Computed values

PBE+D3(BJ) gives a sheet of WMoO4 (Cm) (1 layer) an average nearest-neighbor distance ⟨d$_{NN}$⟩ of 2.031 angstrom, a vertical height h between the lowest and highest atoms of 2.465 angstrom, a lattice parameter a of 2.820 angstrom and a unit-cell edge length b of 4.884 angstrom.

DFT (LDA) gives a (001) film of CrP (about 9 Å thick, with Sb for the outermost P) a net magnetic moment μ of 0.4 μB per atom.

EAM (force field) predicts that Ta$_{2}$WMo$_{2}$ (Cm) has a softest optical mode frequency at q = 0 (negative if unstable) of 91.14 cm⁻¹.

DFT-PBEsol predicts that the (110) surface of IrCoCdSi (P4mm) (8.0 Å film) has a specific surface energy of 1.8 J m-2.

PET-OMat-S+D3(BJ) (machine-learned potential) predicts that the neutral Sn$_{\mathrm{Te}}$ defect (site 1 of 3) in SnPtS$_{2}$Te$_{2}$ (Cm) (24-atom supercell, referenced to the pure elements) has an E$_{f}$ of 0.2 eV.

DFT-PBE predicts that the Mn$_{\mathrm{Fe}}$ defect in PdFe (R$\bar{3}$m) (Mn doping level: 6.25%) has a lattice parameter a of 2.724 angstrom, a c of 13.04 angstrom, a ⟨d⟩ from the doped site to its 12 NNs of 2.738 angstrom and a ΔV$_{atom}$/V$_{atom}$ of 0.330 %.

DFT-r2SCAN gives the neutral Te$_{\mathrm{Cd}}$ defect (next to 1 S, 1 Se and 2 Te) in Cd$_{4}$S$_{2}$SeTe (Pm) (32-site supercell) a mean radial shift ⟨Δr⟩ of the defect's first neighbours (negative if inward) of 0.079 angstrom and a displacement d$_{max}$ of the most displaced host atom of 0.511 angstrom.

DFT-PBE gives the (110) facet of Heusler LuCu$_{2}$In (4.6 Å thick film) a work function φ of 3.7 eV.